DFT results

We ran r²SCAN on Sr$_3$Co$_2$NbO$_9$ in No. 5 and found that its Curie Weiss temperature is 220 K.
When Cr$_2$ZnC in No. 194 is calculated with r²SCAN, the Curie Weiss temperature is -190 K.
We ran r²SCAN on TaCoIrCu in No. 216 and found that its Curie Weiss temperature is -191 K and its fastest magnon speed is 61 km/s.
When BiRu$_2$O$_6$ in No. 162 is calculated with r²SCAN, the Curie Weiss temperature is 149 K.